bare Ru(0001), reaction Hf(NMe2)4 → C8H23HfN4* + H* (by C-H scission; Hf(NMe2)4 = tetrakis(dimethylamido)hafnium) at a full inhibitor layer of 1,2,4-triazole (bound by triazole → C2H3N3*; 3.8 per nm²), less one molecule per cell,, 1.57 nm² cell
functional: r2SCAN+rVV10
remark: an unconfirmed saddle
Bader charge of the reacting Ru atom at the transition state: 0.09 e
Bader charge of the reacting C atom at the transition state: 0.23 e
Bader charge of the reacting H atom at the transition state: -0.08 e